{"formula": "beta-Ga2O3", "sg": "C2/m", "case": "Fe on Ga's site next to Si on Ga's site, in its lowest form at each charge", "xc": "hybrid DFT (HSE06)", "remark": "the pair may not be bound; the supercell may bias an open shell's anisotropy; not checked against measurements", "change in formation energy at a hydrostatic volume change of -1.5% (charge +2, Fermi level at the valence band top) [meV]": -88, "change in formation energy at a hydrostatic volume change of +1.5% (charge +2, Fermi level at the valence band top) [meV]": 82, "change in formation energy at -2% biaxial strain in the (001) plane (charge +2, Fermi level at the valence band top) [meV]": -173, "change in formation energy at +2% biaxial strain in the (001) plane (charge +2, Fermi level at the valence band top) [meV]": 345, "change in formation energy at -1% strain under uniaxial stress along [100] (charge +2, Fermi level at the valence band top) [meV]": -36, "change in formation energy at +1% strain under uniaxial stress along [100] (charge +2, Fermi level at the valence band top) [meV]": 35}
{"formula": "alpha-quartz silicon(IV) oxide", "sg": "P3₂21, no. 154", "case": "pair made of Si-site Al and O-site S, lowest-energy configuration for each charge state", "xc": "hybrid DFT (HSE06)", "remark": "the supercell may bias an open shell's anisotropy; not checked against measurements", "change in formation energy at a hydrostatic volume change of -1.5% (charge 0) [meV]": 70, "change in formation energy at a hydrostatic volume change of +1.5% (charge 0) [meV]": -66, "change in formation energy at -2% biaxial strain in the (001) plane (charge 0) [meV]": 186, "change in formation energy at +2% biaxial strain in the (001) plane (charge 0) [meV]": -164, "change in formation energy at -1% strain under uniaxial stress along [100] in the most favourable orientation (charge 0) [meV]": 13, "change in formation energy at +1% strain under uniaxial stress along [100] in the most favourable orientation (charge 0) [meV]": -72}
{"formula": "wurtzite GaN", "sg": "P63mc", "case": "Be on Ga's site next to Mn on Ga's site, in its lowest form at each charge", "xc": "hybrid DFT (HSE06)", "remark": "not checked against measurements", "change in formation energy at a hydrostatic volume change of -1.5% (charge +1, Fermi level at the valence band top) [meV]": -142, "change in formation energy at a hydrostatic volume change of +1.5% (charge +1, Fermi level at the valence band top) [meV]": 127, "change in formation energy at -2% biaxial strain in the (001) plane (charge +1, Fermi level at the valence band top) [meV]": -374, "change in formation energy at +2% biaxial strain in the (001) plane (charge +1, Fermi level at the valence band top) [meV]": 444, "change in formation energy at -1% strain under uniaxial stress along [100] in the most favourable orientation (charge +1, Fermi level at the valence band top) [meV]": -26, "change in formation energy at +1% strain under uniaxial stress along [100] in the most favourable orientation (charge +1, Fermi level at the valence band top) [meV]": 86}
{"formula": "magnesium monoxide", "case": "pair made of Mg-site Na and Mg-site Na, lowest-energy configuration for each charge state", "xc": "hybrid DFT (HSE06)", "remark": "the pair may not be bound; not checked against measurements", "change in formation energy at a hydrostatic volume change of -1.5% (charge -2, Fermi level at the valence band top) [meV]": 198, "change in formation energy at a hydrostatic volume change of +1.5% (charge -2, Fermi level at the valence band top) [meV]": -197, "change in formation energy at -2% biaxial strain in the (001) plane in the most favourable orientation (charge -2, Fermi level at the valence band top) [meV]": 254, "change in formation energy at +2% biaxial strain in the (001) plane in the most favourable orientation (charge -2, Fermi level at the valence band top) [meV]": -421, "change in formation energy at -1% strain under uniaxial stress along [110] in the most favourable orientation (charge -2, Fermi level at the valence band top) [meV]": 12, "change in formation energy at +1% strain under uniaxial stress along [110] in the most favourable orientation (charge -2, Fermi level at the valence band top) [meV]": -190}